Crystal & System & Method & Remark & Segregation energy from a substitutional site in bulk Ru (negative if bound) [eV] \\
\hline
tin impurity at the (20$\bar{2}$1)[1$\bar{2}$10] symmetric tilt boundary in hexagonal close-packed ruthenium & solute swapped for a Ru atom 1.2 Å from the plane of the boundary, one per 0.72 nm² of boundary area & DFT-r2SCAN & this method missed its lab check & -0.24 \\